Within ωB97M-V//ωB97X-D3(BJ), gaseous CdBr2 (name: cadmium dibromide) is found to have a Cd 5s AO contribution to the excess-electron MO (optimized anion) of 56 %, a Br 4p AO contribution to the excess-electron MO (optimized anion) of 27 %, a portion of the geometry-optimised anion's extra-electron orbital falling outside the shells occupied in the free atoms of 15 % and an rms radius of the anion orbital holding the extra electron after geometry relaxation of 2.3 Å.